{"formula": "low-density amorphous SiO2", "case": "one Xe atom, lowest-energy site in one cell, centered 3.75 Å from the nearest atom of the pristine glass, shortest contact Xe–O 3.76 Å", "xc": "rev-vdW-DF2 on r2SCAN+rVV10 geometries", "remark": "not checked against measurements; the glass is a bond-switching model", "solution energy (relative to the free gas, negative if bound) [eV]": -0.31}
{"formula": "tetragonal Al2Cu", "sg": "I4/mcm, no. 140", "case": "C bound to the Al vacancy, 4 Al in the C coordination shell, counting Al vacancy formation relative to pure Al, C supplied by CH4 with loss of H2", "xc": "r²SCAN", "remark": "not checked against measurements", "energy of solution ΔE_sol (ZPE not included) [eV]": 3.57, "dissolution energy including zero-point vibrational energy [eV]": 3.01}
{"formula": "interstitial Zn in p-OSG (SiCOH), CH3/Si = 2/3", "case": "+2 charge state, Fermi level at the middle of the gap, averaged over supercells using the most stable site in each", "xc": "HSE06 on r2SCAN geometries", "remark": "not checked against measurements; the glass is a bond-switching model", "solution energy relative to an isolated Zn atom [eV]": 1.83}
{"formula": "cubic AlSc", "sg": "Pm-3m, no. 221", "case": "F bound to the Sc vacancy, F coordinated by 2 Al and 3 Sc, vacancy formation energy included, F referenced to F2 gas and removed Sc to elemental Sc", "xc": "RPBE on rescaled r2SCAN geometries", "remark": "not checked against measurements", "energy of solution ΔE_sol (ZPE not included) [eV]": -1.76, "dissolution energy with r2SCAN zero-point correction [eV]": -1.75}